DFT results

Calculations on a neutral In vacancy (site 1 of 3) in InAlSb2 (P3m1) (36-atom cell) with GGA-PBE (remark: doubtful: the moment doesn't fit the electron count, so bands are partly filled on this k-mesh) yield a net spin moment of the cell of 0.548 μB and a largest spin moment on one atom of 0.089 μB. Calculations on Sb substituting for Si in orthorhombic Hg2SiO4 (No. 70) (1 in every 4 substituted) with GGA-PBE (remark: doubtful) yield a net spin moment of the cell of 0.002 μB and a largest spin moment on one atom of 0.000 μB.